DFT results

TaWFe4 (F-43m)
functional: r2SCAN
colour CIELAB (L*): 81
colour CIELAB (a*): 0.00
colour CIELAB (b*): 0.00
colour CIELAB (C*): 1

CuPd2Te2 (Ibam)
functional: r2SCAN
colour CIELAB (L*): 74
colour CIELAB (a*): 7
colour CIELAB (b*): 8
colour CIELAB (C*): 11

TiNbS4 (C2/m)
functional: r2SCAN+rVV10
colour CIELAB (L*): 68
colour CIELAB (a*): -2
colour CIELAB (b*): 19
colour CIELAB (C*): 19

La4RuZn2 (C2/m)
functional: r2SCAN
colour CIELAB (L*): 80
colour CIELAB (a*): 1
colour CIELAB (b*): 1
colour CIELAB (C*): 1

MgTiNiIr (F-43m)
functional: r2SCAN
colour CIELAB (L*): 74
colour CIELAB (a*): 3
colour CIELAB (b*): -2
colour CIELAB (C*): 3

Cu2AgZn (Pmmn)
functional: r2SCAN
colour CIELAB (L*): 93
colour CIELAB (a*): 0.00
colour CIELAB (b*): 14
colour CIELAB (C*): 14

Ba4Pt2Cl (R-3m)
functional: r2SCAN+rVV10
colour CIELAB (L*): 50
colour CIELAB (a*): 21
colour CIELAB (b*): 5
colour CIELAB (C*): 22

Ta3Mn (Immm)
functional: r2SCAN
colour CIELAB (L*): 82
colour CIELAB (a*): 0.00
colour CIELAB (b*): 1
colour CIELAB (C*): 1

Ag4TeSe (Amm2)
functional: r2SCAN
colour CIELAB (L*): 63
colour CIELAB (a*): 2
colour CIELAB (b*): -2
colour CIELAB (C*): 3

YPt2In7 (I4/mmm)
functional: r2SCAN
colour CIELAB (L*): 83
colour CIELAB (a*): -1
colour CIELAB (b*): 5
colour CIELAB (C*): 5

BaMg4 (I4/mmm)
functional: r2SCAN
colour CIELAB (L*): 88
colour CIELAB (a*): 1
colour CIELAB (b*): 1
colour CIELAB (C*): 1

Sc4TiCo5 (P4/mmm)
functional: r2SCAN
colour CIELAB (L*): 75
colour CIELAB (a*): -2
colour CIELAB (b*): -3
colour CIELAB (C*): 4

CuIBr (P2_1/c)
functional: r2SCAN+U+rVV10
colour CIELAB (L*): 63
colour CIELAB (a*): -1
colour CIELAB (b*): 5
colour CIELAB (C*): 5

Sc2HfAg (P4/mmm)
functional: r2SCAN
colour CIELAB (L*): 79
colour CIELAB (a*): 4
colour CIELAB (b*): 7
colour CIELAB (C*): 8

Zr3S (Cmcm)
functional: r2SCAN
colour CIELAB (L*): 79
colour CIELAB (a*): 2
colour CIELAB (b*): 2
colour CIELAB (C*): 3

La4MgZn (P4/mmm)
functional: r2SCAN
colour CIELAB (L*): 85
colour CIELAB (a*): -1
colour CIELAB (b*): 2
colour CIELAB (C*): 3

Ti3ZnC (Pm-3m)
functional: r2SCAN
colour CIELAB (L*): 79
colour CIELAB (a*): -7
colour CIELAB (b*): 4
colour CIELAB (C*): 8

VRh6Zn5 (Cmmm)
functional: r2SCAN
colour CIELAB (L*): 82
colour CIELAB (a*): -1
colour CIELAB (b*): 0.00
colour CIELAB (C*): 1

MgPd2Sb (P4/mmm)
functional: r2SCAN
colour CIELAB (L*): 76
colour CIELAB (a*): 7
colour CIELAB (b*): 6
colour CIELAB (C*): 9

La4Cu2N (I4/mmm)
functional: r2SCAN
colour CIELAB (L*): 78
colour CIELAB (a*): -4
colour CIELAB (b*): 6
colour CIELAB (C*): 7

MgMnNi2C (P4/mmm)
functional: r2SCAN
colour CIELAB (L*): 78
colour CIELAB (a*): 1
colour CIELAB (b*): 3
colour CIELAB (C*): 3

BaPt2P2 (P4/nmm)
functional: r2SCAN
colour CIELAB (L*): 73
colour CIELAB (a*): -4
colour CIELAB (b*): 5
colour CIELAB (C*): 6

LaCuAl2Si (I4mm)
functional: r2SCAN
colour CIELAB (L*): 78
colour CIELAB (a*): -1
colour CIELAB (b*): -3
colour CIELAB (C*): 3

BaLa(BO3)2 (R-3)
functional: r2SCAN
colour CIELAB (L*): 19
colour CIELAB (a*): 6
colour CIELAB (b*): -12
colour CIELAB (C*): 14

ZnRh3O6 (Cmmm)
functional: r2SCAN
colour CIELAB (L*): 56
colour CIELAB (a*): 1
colour CIELAB (b*): -13
colour CIELAB (C*): 13

Ru (P63/mmc)
functional: r2SCAN
colour CIELAB (L*): 89
colour CIELAB (a*): 0.00
colour CIELAB (b*): -1
colour CIELAB (C*): 1

LaCuSn (P63/mmc)
functional: r2SCAN
colour CIELAB (L*): 70
colour CIELAB (a*): 2
colour CIELAB (b*): 2
colour CIELAB (C*): 3

SrMgAgSn2 (I-4m2)
functional: r2SCAN
colour CIELAB (L*): 75
colour CIELAB (a*): -4
colour CIELAB (b*): 2
colour CIELAB (C*): 5

Y4SiTeS2 (P2/m)
functional: r2SCAN
colour CIELAB (L*): 63
colour CIELAB (a*): 2
colour CIELAB (b*): 4
colour CIELAB (C*): 4

Pt12ZnGa3 (P4/mmm)
functional: r2SCAN
colour CIELAB (L*): 84
colour CIELAB (a*): -3
colour CIELAB (b*): -1
colour CIELAB (C*): 3

Zr5Rh4Cu (P4/mmm)
functional: r2SCAN
colour CIELAB (L*): 74
colour CIELAB (a*): 7
colour CIELAB (b*): 18
colour CIELAB (C*): 20

ZrPdAgIn (F-43m)
functional: r2SCAN
colour CIELAB (L*): 70
colour CIELAB (a*): -2
colour CIELAB (b*): 3
colour CIELAB (C*): 4